First-principles data

* rhombohedral Y<sub>4</sub>Zn<sub>3</sub>Sn [R-3m], cadmium on the tin site, x_Cd = 14.3%: BEEF-vdW density of states N(E) averaged over approximately E<sub>F</sub> ± 0.4 eV 0.751 states/eV per atom
* cubic LaPtCu<sub>4</sub> [F-43m], neutral copper vacancy, 24 atoms per supercell: HISS density of states N(E) averaged over approximately E<sub>F</sub> ± 0.4 eV 0.364 states/eV per atom
* hexagonal Ta<sub>2</sub>Fe<sub>3</sub>Sn [P6<sub>3</sub>/mmc]: HISS density of states N(E) averaged over approximately E<sub>F</sub> ± 0.4 eV 0.501 states/eV per atom, degree of spin polarisation around E<sub>F</sub> -12.87 %, highest spin moment of any atom 3.120 μB
* tetragonal Y<sub>2</sub>Sc<sub>4</sub>Ge<sub>3</sub>O<sub>2</sub> [I4/mmm]: TASK density of states N(E) averaged over approximately E<sub>F</sub> ± 0.4 eV 0.451 states/eV per atom